First-principles data

* oxygen-deficient ferroelectric o-phase ZrO2 (Pca2_1), uncompensated, O-site vacancy fraction 3.12%, zero stress, Zr32O62 supercell, single domain, axis 1 ∥ long axis, axis 3 ∥ P (fluorite reference): r2SCAN+rVV10 (remark: not checked against measurements) e33 -2.02 C/m², e31 -1.49 C/m², e32 -1.84 C/m², e15 -0.23 C/m², e24 0.71 C/m²
* polar o-ZrO2 with 3.12% of the cations replaced by Ba and 1.56% of the O sites left vacant as compensation, (111) layer biaxially strained by -3%, one Zr31BaO63 quasirandom cell, no configurational averaging: r2SCAN+rVV10 mass density ρ 6.252 g/cm^3, effective frequency of the polar lattice vibrations 314 1/cm
* clean Si(111)-2×2 adatom surface, reaction Si2H6(g) → Si2H5* + H* (dissociative adsorption; Si2H5 goes to the Si rest atom and H to the Si adatom) at an adatom and the nearest rest atom (bare Si and bare Si), 1.54 nm² supercell: HSE06-D3(BJ)//r2SCAN+rVV10 (remark: not checked against measurements) reactant adsorption energy (negative if bound) -0.57 eV, energy change on going from the separated reactants to the product -2.39 eV
* YPd2Ge (Pnma), crystal structure from r²SCAN, lattice constants ordered c < b < a: HSE06 ballistic-limit conductance per cross-sectional area, current crossing the (111) plane 0.207 ×10¹⁵ S/m²
* Pca2₁ HfO2 with 12.5% Nb on cation sites and 6.25% N on anion sites, no applied stress, one quasirandom Hf28Nb4O60N4 supercell, single-domain homogeneous reversal by way of the T phase (P4_2/nmc): HSE06 on r2SCAN+rVV10 geometries (remark: the tetragonal structure is distorted) calculated band gap (at the transition state) 3.88 eV
* the reaction RuCl4* + BH2* → RuCl3* + BH2Cl* on Ru(0001): rev-vdW-DF2 (remark: further bonds break past the saddle) d(Ru–Cl) at the transition state for the bond being cleaved 2.54 Å, d_TS(Cl-B), forming bond 2.30 Å, ν_imag of the transition state (magnitude, slab frozen) 92 1/cm, total net Bader charge of the adsorbed species in the TS geometry -1.37 e, ZPE difference between transition state and initial state -0.02 eV
* anatase (TiO2)_16 containing 1 substitutional Te at Ti positions, space group P-4m2, zero stress, ideal anatase axes with a ≤ b: PBEsol (remark: not checked against measurements; functionals give different space groups; includes local shifts around the defects) ionic polarisation using formal charges 0.0 μC/cm²
* bare Mo(110), reaction Mo(CO)6 → Mo(CO)5* + CO* at a full inhibitor layer of trimethoxy(propyl)silane (bound by Si(nPr)(OMe)3 → SiC5H13O2* + CH2O* + ½ H2; 2.0 per nm²), less one molecule per cell,, 1.54 nm² cell: optB88-vdW//r2SCAN+rVV10 (remark: not checked against measurements; the inhibitors move aside, over an unknown barrier) adsorbed-product state energy with respect to the isolated reactants -5.14 eV
* Na2PdH2 (I4/mmm), r2SCAN lattice parameters and atomic positions: r2SCAN + Boltzmann transport with a constant mean free path (remark: not checked against measurements) orbital magnetoresistance with the field perpendicular to the current (three-axis average, field × mean free path = 100 T nm) 2.3 %, orbital magnetoresistance with the field perpendicular to the current (three-axis average, field × mean free path = 1000 T nm) 100 %, longitudinal orbital magnetoresistance Δρ/ρ at Bℓ = 100 T nm, averaged over three axes 1.4 %, longitudinal orbital magnetoresistance Δρ/ρ at Bℓ = 1000 T nm, averaged over three axes 16 %
* Mg-for-Ti substitution complexed with V_O at a tetragonal BaTiO3 180° DW (wall plane (100)), a and b held at SrTiO3 values, defect charge 0, coordinates (0.5, 0.5, 0.5) and (0.5, 0.5, 0) referred to the paraelectric parent cell, one complex in 65 Å² of wall, propagation under a planar-wall constraint: r2SCAN+rVV10 (remark: not checked against measurements; the defect partly reverses its neighbours) easier-direction activation barrier for a domain-wall step across the defect 0.119 eV, migration barrier for the domain-wall step through the defect, harder direction 0.127 eV, E_a for domain-wall motion past the defect (overall, easy direction) 0.324 eV, ΔE_barrier for the DW to pass the defect, overall, harder direction 0.356 eV
* pristine am-InGaZnO4 surface, surface Ga atom (bonded to 4 O; 1.2 Å below the surface's top heavy atom; one of 4 alike): r2SCAN ΔSCF on r2SCAN+rVV10 geometries (remark: its lab check passed, but had no case like this; one small patch, and a learned potential made the glass; its calibration, in a metal, may not carry over) Ga 2p3/2 binding energy (referenced to the vacuum level, calibrated to one measured line) 1123.17 eV
* Co(C2H5)Cl(ads) → Co(C2H4)Cl(ads) + H(ads) on CoAl(110) with mixed Al/Co termination: rev-vdW-DF2 (remark: the program warned about an electronic state; the barrier may be too low, as DFT didn't follow the whole path) d(C–H) at the transition state for the bond being cleaved 1.67 Å, ν_imag of the transition state (magnitude, slab frozen) 730 1/cm, total net Bader charge of the adsorbed species in the TS geometry -1.03 e, ZPE difference between transition state and initial state -0.11 eV
* bare Co(0001), surface Co atom (bonded to 9 Co, and to 2 C of the adsorbate; 0.2 Å above the adsorbate-free surface's top heavy atom) beside reacted AlEt3 (split into C4H10Al (on Co) and C2H5 (on Co)), coverage 1.19 per nm²: RPBE ΔSCF on r2SCAN+rVV10 geometries (remark: its lab check passed, but had no case like this; other products may be lower; about the mean of a spin-split line) Co 2p3/2 chemical shift referenced to the substrate's own Co 2p3/2 line -0.12 eV
* separation of gas-phase Ga(NCO) into neutral Ga and NCO fragments: B2GP-PLYP-D3(BJ)//ωB97X-D3(BJ) (remark: not checked against measurements) bond dissociation energy (BDE) at 0 K 4.78 eV
* hexagonal lanthanum oxide, substitutional Mn on the La site, most stable configuration of each charge state: DD-r2SCAN (remark: the supercell may bias an open shell's anisotropy; not checked against measurements) lowest eigenvalue of the elastic dipole tensor in charge state +2, with the Fermi level at the VBM (positive for lattice expansion) -5.6 eV, middle of the three eigenvalues of the elastic dipole P, charge state q = +2, Fermi level pinned at the VBM, P > 0 for expansion -5.5 eV, largest eigenvalue of the defect force-dipole tensor at charge +2, with the Fermi level at the valence band edge (positive when the defect expands the lattice) 7.4 eV
* gaseous 1,4-C6H4F2, name: 1,4-difluorobenzene: binary-encounter-Bethe (BEB) theory on Hartree-Fock orbitals with an ωB97M-V threshold maximum total electron-impact ionization cross section 12.7 Å²
* gas-phase reaction GaH2Et → GaH + C2H6: ωB97M-V//PBE0-D3(BJ) (remark: not checked against measurements) enthalpy of activation, ΔH‡, at T = 298 K for one step 237.7 kJ/mol, single-step barrier height in Gibbs free energy at 298 K and 1 bar 241 kJ/mol, single-step barrier height in Gibbs free energy at 500 K and 1 bar 242 kJ/mol, single-step barrier height in Gibbs free energy at 700 K and 1 bar 244 kJ/mol
* hafnium oxide (HfO2) (Pca21), substitutional Mo on the Hf site, growth conditions chosen to minimise the dopant's formation energy, chemical potentials of 0 eV (Mo) and -5.01 eV (Hf) referenced to the elements: r2SCAN with HSE06 band edges (remark: not checked against measurements) defect formation energy at the valence band maximum (q = +2) -4.12 eV, defect formation energy at the valence band maximum (q = +1) -1.80 eV, defect formation energy at the valence band maximum (q = 0) 0.81 eV, defect formation energy at the valence band maximum (q = -1) 4.72 eV, defect formation energy at the valence band maximum (q = -2) 9.89 eV, defect formation energy at the valence band maximum (q = -3) 15.17 eV
* B3-type AlN with cation-site occupancies of 8.33% Zn and 8.33% Hf, zero stress, one Al40Zn4Hf4N48 special quasirandom structure (SQS): r2SCAN+rVV10 (remark: not checked against measurements) lattice constant a 4.430 Å
* wurtzite AlN (P63mc), O on N's site next to O on N's site, in its lowest form at each charge: DD-r2SCAN (remark: the pair may not be bound; not checked against measurements) lowest eigenvalue of the elastic dipole tensor in charge state +2, with the Fermi level at the VBM (positive for lattice expansion) -8.5 eV, middle of the three eigenvalues of the elastic dipole P, charge state q = +2, Fermi level pinned at the VBM, P > 0 for expansion -7.8 eV, largest eigenvalue of the defect force-dipole tensor at charge +2, with the Fermi level at the valence band edge (positive when the defect expands the lattice) 8.9 eV
* α-cristobalite SiO2(101) surface with 4.9 single silanols/nm², etch step (*O)Si(OH)3 + H3PO4(g) → *OH + Si(OH)3(OPO(OH)2)(g) (H3PO4 breaking the last Si-O back bond; once the site has reacted with 2 H2O), cell area 1.63 nm²: HSE06-D3(BJ)//r2SCAN+rVV10 (remark: r2SCAN+rVV10 missed its lab check on barriers; a better way to the gas may need less) overall barrier height (greatest energy of any state above any preceding one, desorption steps included) 1.97 eV
* amorphous In-Ga-Zn oxide (In:Ga:Zn = 1:3:2), O atom (bonded to 2 Ga and 1 Zn; 3.02 Å from the defect) at an O vacancy (charge 0; the missing O was bonded to 2 Ga and 1 Zn; nearest metals Ga at 1.6 Å, Ga at 1.7 Å, Zn at 1.8 Å, Ga at 3.7 Å and Zn at 3.9 Å): r2SCAN (remark: not checked against measurements; a learned potential made the glass; with the core hole its sign may differ) initial-state oxygen 1s core-electron binding energy minus its mean value in the film without defects 0.11 eV, initial-state O 1s core-level shift (CLS) from the same atom's binding energy in the pristine structure 0.04 eV
* the aqueous cleavage of the Y-O bond of YF2(H2O)-OY(OH)2(H2O) (a cluster model of Y2O3) by H2O2 (keeping its O-O bond), 3 further explicit waters, etchant at 1 mol/L, a path on which the metal first binds the new group: B3LYP-D4/C-PCM (remark: this method missed its lab check; the metal has fewer neighbors than in many solids, so may react far more easily than its film; the metal may hold too few waters; ωB97M-V's barriers on metals are below measured ones; forms with a further bridge, which can be much lower, were left out) free energy rise between the two structures that determine the ωB97M-V barrier (25 °C) 34.6 kJ/mol
* CH3CCCCH2* dissociation to CH2CCCCH2* + H* over the Ru/Si-terminated CsCl-type RuSi(110) slab: r2SCAN+rVV10//rev-vdW-DF2 (remark: the same calculation in rev-vdW-DF2 missed its lab check) activation energy from the adsorbed reactant 0.78 eV
* an isolated pair of neutral F and Tl atoms, lowest electronic state found, head-on collision, by centre-of-mass energy: scalar-relativistic r2SCAN (remark: not checked against measurements; lacks spin-orbit coupling, which matters here) distance of closest approach at 1 eV 1.542 Å, distance of closest approach at 3 eV 1.494 Å, distance of closest approach at 10 eV 1.379 Å, distance of closest approach at 30 eV 1.210 Å, distance of closest approach at 100 eV 0.967 Å
* gaseous MoCl3(NMe2)⁻, quartet, anion of: trichloro(dimethylamido)molybdenum: ωB97X-D3(BJ) maximum Hirshfeld atomic spin population for Cl 0.13, Hirshfeld α − β electron population of the N(CH₃)₂ fragment 0.09
* free-standing (001) slab of monoclinic (P21/c) ZrO2 with 6 cation layers, relaxed in-plane lattice parameters, as-cut surface areas, clean surfaces: r2SCAN+rVV10 (remark: not checked against measurements; the film left that phase as it relaxed, and what it became depends on the search) mean cation–O bond length for 2-coordinate O at the surface 1.99 Å, average Bader charge of surface O_2c -1.24 e, mean cation–O bond length for 4-coordinate O at the surface 2.23 Å, average Bader charge of surface O_4c -1.38 e
* gas-phase reaction SiH3(OCH2CF3) → SiH3 + OCH2CF3: a collision-limit estimate on r2SCAN-D4//PBE0-D3(BJ) (remark: not checked against measurements) log10 of an upper bound on the high-pressure rate constant in s⁻¹ at 200 °C -28.6, log10 of an upper bound on the high-pressure rate constant in s⁻¹ at 300 °C -20.3, log10 of an upper bound on the high-pressure rate constant in s⁻¹ at 400 °C -14.5
* 5-layer stack of BN in Ab Ca Ac Ca Ac stacking, stacking listed bottom to top, anions in uppercase: HSE06 on r2SCAN+rVV10 geometries (remark: not checked against measurements) energy of the conduction band bottom at M with the top-side vacuum level set to zero -1.023 eV, share of the CBM partial charge density in layer 1 from the bottom 6 %, share of the CBM partial charge density in layer 2 from the bottom 22 %, share of the CBM partial charge density in layer 3 from the bottom 37 %, share of the CBM partial charge density in layer 4 from the bottom 28 %, share of the CBM partial charge density in layer 5 from the bottom 8 %
* amorphous In-Ga-Zn oxide (In:Ga:Zn = 5:1:3), Zn atom (bonded to 4 O at 1.87 to 2.08 Å), defect-free, quenched sample 2: HSE06 on r2SCAN geometries (remark: such values missed their lab check; a learned potential made the glass) C_Q(⁶⁷Zn) -24.0 MHz
* 4H-SiC (P63mc), interstitial C, 4H polytype, charge -1, Cs symmetry, local vibrational mode: the 3rd highest of 4, mostly of atoms other than the defect's C: HSE06 at r2SCAN's lattice harmonic frequency 1030 1/cm
* aqueous cleavage of the Si-As bond of SiH2(OH)-AsH2 (a cluster model of arsenic-doped silicon) by OH⁻, associative pathway, 3 additional explicit waters, etchant concentration 1 mol/L: LC-ωPBE-D3(BJ)/SMD//B3LYP-D4 (remark: this method missed its lab check) Gibbs free energy barrier at 25 °C (largest rise from the reactants or any preceding minimum) 54.3 kJ/mol, base-10 logarithm of the per-bond Eyring rate in s⁻¹ at 25 °C and an etchant concentration of 1 mol L⁻¹ 3.3